Calculated properties

When the initial uptake of WCl5 with no inhibitor on bare W(110) vs. a-HfO$_{2}$ (6.7 OH/nm²) (partial pressure of the precursor: 10 Pa) is calculated with transition-state theory on rev-vdW-DF2//r2SCAN+rVV10 (no better than guessing on published processes) (remark: this method missed its lab check on sticking probabilities; first steps on ideal surfaces, not a film's selectivity; one patch of a glass that a learned potential made; this approach missed its lab check on selectivity; uptake on HfO2 may be too high; uptake on W(110) may be too high), the log10[uptake rate on W(110) / uptake rate on HfO$_{2}$] at 250 °C is 0.0, the log10[uptake rate on W(110) / uptake rate on HfO$_{2}$] at 400 °C is 0.0 and the log10[uptake rate on W(110) / uptake rate on HfO$_{2}$] at 550 °C is 0.0.